## MoOCl3 adsorbed on Mo(110) with an Cl precoverage of 5.3 nm⁻², 1.12 nm² surface supercell
optB88-vdW//rev-vdW-DF2 results
remark: the same calculation in rev-vdW-DF2 missed its lab check on clean surfaces; the layer rearranges into a higher form than its reference, and a lower one may exist; it may split as it lands; an adsorbed state may be short-lived
change in adsorption energy relative to the clean surface (positive = weaker binding): 1.49 eV

## atomic H adsorbed on Ru(0001) precovered with 1.3 C6H6 per nm², 1.59 nm² cell
r2SCAN+rVV10//rev-vdW-DF2 results
remark: the same calculation in rev-vdW-DF2 missed its lab check on clean surfaces; the clean surface's cell may differ in width
change in adsorption energy relative to the clean surface (positive = weaker binding): -0.01 eV